Computed values

When intermetallic BaMnSn$_{2}$ (I4/mmm) is calculated with BLYP, the atomic volume is 33.6 A^3/atom.

When AlPS2Te2 (C2) (+3% biaxial strain in the (001) plane) is calculated with PBE+D3, the atomic volume is 31.0 A^3/atom.

In experiments on SiC (β (3C), F-43m), the bulk modulus is 225 GPa (298 K, from elastic constants). We ran PET-MAD-S 1.6 (machine-learned potential) on SiC (R-3m) and found that its bulk modulus B$_{0}$ is 189 GPa.

When MoTiC$_{2}$ (molybdenum titanium carbide) (P-3m1) is calculated with SevenNet-0 (machine-learned potential), the E$_{form}$ is -0.38 eV/atom.

When CsLaO$_{2}$ (cesium lanthanum oxide) (P4mm) is calculated with DFT-LDA (remark: doubtful), the c-axis length is 4.339 Å.

When In$_{3}$AlAs$_{4}$ (indium aluminum arsenide) (R3m) is calculated with DFT (PBEsol), the mass density is 5.191 g/cm^3, the mean distance to the closest neighbouring atom is 2.564 Å, the unit-cell edge length a is 4.234 Å, the c-axis length is 41.49 Å and the As-site bond distance averaged over the first neighbor shell is 2.590 Å.

When intermetallic MoAg (Cmmm) is calculated with PET-OMat-S (machine-learned potential) (remark: doubtful: it relaxed to a cell whose proportions differ from the given one's by over 8%; without LO-TO splitting), the maximum zone-center phonon frequency (no LO-TO splitting) is 198 cm⁻¹.

We ran DFT-LDA on HfWN$_{2}$ (hafnium tungsten nitride) (P-6m2) (+2% biaxial (10-10) strain at constant perpendicular cell length) and found that its mean distance to the closest neighbouring atom is 2.189 Å, its minimum distance from Hf to its nearest neighbors is 2.335 Å and its largest Hf–ligand distance in the first coordination shell is 2.357 Å.

We ran DFT (PBE) on Hf3TiO8 (P2/m) (-0.5% biaxial strain in the (100) plane) and found that its atomic volume is 12.2 A^3/atom.

We ran HSE03 on MgFeO2 (R-3m) and found that its magnetic moment per atom is 1.00 μB/atom.

We ran HSE06@PBE on a nanosheet of Sn$_{2}$SSe (uniaxial Δa/a$_{0}$ = +2.4%, with a the shortest lattice vector) and found that its computed direct band gap is 1.305 eV.

We ran PBE+D3(BJ) on CdSbSnI (Pmmn) (external pressure of 1 GPa) and found that its largest Sn–ligand distance in the first coordination shell is 3.430 Å and its volume change is -2.918 %.